compound; theory; remark; formation energy when neutral (from diamond-structure Si) [eV]
Si adatom on free-standing phosphorene; r2SCAN+rVV10; not checked against measurements; 1.92